Ni2Si [No. 62] (Co2Si-type structure, axes b < a < c, in tension along [001], other stresses relaxed) was studied in RPBE (remark: the same calculation in r2SCAN missed its lab check), where its tensile σ_ideal (first true-stress peak) equals 13.0 GPa.
Within DFT (PBEsol), the densely packed, square-faceted A step on the (111) facet of Co [No. 225] (unreconstructed, one layer high, from the vicinal (223) surface with terraces 9.9 Å wide, for the Co atom with 7 neighbours within 2.94 Å) is found to have a z − z_bulk (z along the outward normal of the vicinal surface) of -0.11 Å, an average relative bond-length change Δd/d_bulk of -2.0 %, an εd − EF (occupied states only) of -2.03 eV and a local magnetic moment of 1.82 Bohr magnetons.
V_O near the SiO2/polar-face 4H-SiC interface (model 3) (1.9 Å into the amorphous SiO2 from interface 1, the Si face, (0001), of 4H-SiC against SiO2, total charge 0, reaction: Si-Si + H2 → Si-H + H-Si) was studied in r²SCAN + harmonic transition-state theory (remark: one path at one site in one model; only H's modes are counted; no tunnelling; not checked against measurements), where its kinetic isotope effect on the reverse rate constant, kH/kD, at 125 °C equals 2.7 and its kinetic isotope effect on the reverse rate constant, kH/kD, at 400 °C equals 1.9.
Within r²SCAN molecular dynamics, the recoil ejection of SiCl from the surface of Si0.5Ge0.5(100)-(2×1), with one Cl on each dimer atom (kick along the outward normal to the group SiCl as a whole, which has 2 Si-Si and 1 Si-Ge bonds to the surface and whose Si lies 2.10 Å below the highest atom, 1.22 nm² cell at 0 K) (remark: not checked against measurements) is found to have an outward translational energy of desorbed SiCl (estimated, 8.721 eV recoil) of 0.25 eV.
The reaction GeCl4(g) → GeCl3* + Cl* (dissociative adsorption; GeCl3 goes to the Ge rest atom and Cl to the Ge adatom) at an adatom and the nearest rest atom (bare Ge and bare Ge) on 2×2 adatom structure of clean Ge(111) (1.66 nm² cell) was studied in transition-state theory on r²SCAN+rVV10 (remark: this method missed its lab check on barriers; the saddle may be that of another motion), where its common logarithm of the barrier-crossing frequency per free site, in s⁻¹, from the gas at 1 Torr and 400 °C equals 4.4 and its common logarithm of the barrier-crossing frequency per free site, in s⁻¹, from the gas at 1 Torr and 500 °C equals 4.1.
Within r²SCAN on r²SCAN+rVV10 geometries, a surface Zn atom (bonded to 2 O and F, and to Cl of the adsorbate; 1.2 Å below the adsorbate-free surface's top heavy atom) beside reacted SiMe3Cl (split into C3H9Si (on F) and Cl (on Zn)) on fluorinated wurtzite ZnO(10-10) slab, 11.9 F per nm² (coverage 0.75 per nm²) (remark: the surface is metastable, as it has a lower form; other products may be lower) is found to have a ground-state Bader charge of Zn of 1.32 e and a Q_Bader of Zn (final state, incl. core-hole charge) of 1.89 e.
Within r²SCAN ΔSCF, an O atom (bonded to 2 Ti at 2.02 Å and 2 Zr at 2.08 to 2.80 Å; 2.3 Å from the defect's centre; 1.4 Å outside the electrode's outer plane that the polarization points away from) at interstitial F (2.1 Å into the orthorhombic Hf0.5Zr0.5O2 from the electrode's outer plane that the polarization points away from) in a stack of orthorhombic-phase Hf0.5Zr0.5O2 with TiN(111) top and bottom electrodes and 5.6 O atoms added per nm² (remark: atoms' shifts narrowly missed their lab check; one small model of the interface; the oxide has a head-to-head domain wall; the shift's zero is unsure by a few tenths of an eV) is found to have a ΔEB(O 1s) relative to the mean defect-free o-Hf0.5Zr0.5O2 line at 3–5.5 Å from the metal of -1.35 eV.
Within r²SCAN+rVV10, a surface Mo atom (bonded to H and 10 Mo, and to C of the adsorbate; level with the adsorbate-free surface's top heavy atom; one of 3 alike) beside intact adsorbed Hf(MeCp)2Me(OMe) on bare Mo(110) (coverage 0.65 per nm²) (remark: partly dissociated, with a bond stretched by over 18%; at best metastable, as a reacted form is lower) is found to have a length of the Mo–H bond of 1.96 Å, a shortest Mo–Mo bond of 2.64 Å, a longest Mo–Mo bond length of 3.15 Å and a surface–adsorbate Mo–C bond length of 2.46 Å.
A Ga atom (neighbours O at 1.83, 1.83 and 1.84 Å; H at 1.67 Å; nearest metal Ga at 2.98 Å; 1.67 Å from the defect) at an O vacancy holding one H (charge +1; as H on metal; the missing O was bonded to 3 Ga; nearest metals Ga at 1.9 Å, Ga at 2.2 Å, Ga at 2.5 Å, Ga at 3.4 Å and Ga at 3.4 Å) in amorphous InGaO_x (In/Ga = 1/5) was studied in LAK ΔSCF on r²SCAN geometries (remark: not checked against measurements; a learned potential made the glass; includes a lasting rearrangement of the glass; without the cell's charged background, about 0.2 eV higher per unit of positive charge), where its ΔBE(Ga 2p) relative to the Ga mean in the defect-free film equals -0.06 eV.
A pair made of titanium substituting for magnesium and boron substituting for magnesium (Ti_{Mg}–B_{Mg}) in periclase (MgO) (charge +2, spin 1/2, about C1 symmetry) was studied in DD-PBE0 on HSE06 geometries, where its total spin population on the B atoms equals 0.00 electrons, its total spin population on the Mg atoms equals 0.01 electrons, its total spin population on the O atoms equals 0.09 electrons and its total spin population on the Ti atoms equals 0.90 electrons.
Within CCSD(T)//ωB97X-D3(BJ), the gas-phase dissociation WO2H(OiPr) → WO2(OiPr) + H (remark: not checked against measurements; some of this molecule's thresholds have a large triples correction) is found to have a 0 K bond dissociation energy of 3.46 eV.
an adatom of Si on free-standing monolayer phosphorene was studied in dielectric-dependent range-separated hybrid r²SCAN (remark: such values missed their lab check), where its (+1/0) CTL above the VBM equals 0.43 eV, its (+1/0) CTL below the CBM equals 1.72 eV and its ε(+1/0) vs. vacuum equals -5.32 eV.